DFT results

crystal & symmetry & functional & theoretical band-gap energy [eV] & experimental value \\
\hline
NaRhSn & Pnma & DFT (PBEsol) & 0.00 & - \\
Cs2Te (dicesium telluride) & Pnma & hybrid DFT (HSE06) & 2.65 & band gap = 3.3 eV \\
K2HgI2F2 & I4/mmm & hybrid DFT (HSE06) & 3.01 & - \\
BiCH3Cl2 & Cm & hybrid DFT (HSE06) & 3.19 & - \\
LiPdBi & F-43m & DFT (r2SCAN) & 0.00 & - \\
KSbCl4 & Cmc21 & r²SCAN+rVV10 & 1.25 & - \\
Na2CaCdAs2 & Pmc21 & hybrid DFT (HSE06) & 0.84 & - \\
VFeP & F-43m & hybrid DFT (HSE06) & 1.41 & - \\